First-principles data

Zr$_2$Mn$_2$CSi$_2$ [I4/mmm] | HSE06 | calculated electronic band gap 0.00 eV
TiZr$_3$Ba$_4$O$_{12}$ [P4/mmm] | HSE03 | calculated electronic band gap 2.93 eV
In$_4$BP$_5$ [R3m] | vdW-DF2 | electronic density of states near the Fermi level (within about 0.2 eV) 0.040 states/eV per atom
InSnSbTe$_4$, nanosheet | HSE06 | calculated minimum direct band gap 1.020 eV
Zn$_2$Os$_4$HfGe [P4/mmm] | HSE06 | electronic density of states near the Fermi level (within about 0.2 eV) 0.659 states/eV per atom | VRH shear modulus G 110.5 GPa | polycrystalline Young's modulus (Hill) 288.1 GPa | single-crystal elastic constant C11 413.8 GPa | single-crystal elastic constant C12 112.7 GPa | single-crystal elastic constant C13 200.9 GPa
CuNiLaSi$_2$ [P4/nmm] | PBEsol | electronic density of states near the Fermi level (within about 0.2 eV) 0.392 states/eV per atom
Rb2CoF4 [I4/mmm], spins ferromagnetic | PBEsol | formation energy per atom -2.29 eV atom⁻¹
KHBr$_2$ [I4/mcm] | BEEF-vdW | incompressibility 12 GPa
VF$_3$ [Pm$\bar{3}$m], 90° spiral magnetic order | r²SCAN | calculated electronic band gap 0.00 eV
SnMnAgTlI$_6$ [R3] | HSE06 | calculated electronic band gap 2.48 eV
V$_2$LaO$_6$ [C2/m] | r²SCAN | formation energy per atom -3.00 eV atom⁻¹
TiMoPbC [P63mc] | PBEsol | incompressibility 136 GPa